| compound | functional | remark | thermodynamic threshold (T = 0 K) [eV] |
|---|---|---|---|
| the gas-phase dissociative electron attachment e⁻ + Zr(NH2)2(NMe2) → Zr(NH2)2 + NMe2⁻ | r2SCAN-D4//ωB97X-D3(BJ) | not checked against measurements; a ground state's spin is unsure | 3.49 |
| gas-phase DEA reaction SnOBr + e⁻ → SnO + Br⁻ | ωB97M-V//ωB97X-D3(BJ) | not checked against measurements | -1.83 |
| the gas-phase dissociative electron attachment e⁻ + SiHCl → SiCl + H⁻ | ωB97M-V//ωB97X-D3(BJ) | not checked against measurements | 2.38 |
| the gas-phase dissociative ionization e⁻ + LaEtCl2 → LaEtCl + Cl⁺ + 2 e⁻ | B2GP-PLYP-D3(BJ)//ωB97X-D3(BJ) | not checked against measurements | 18.26 |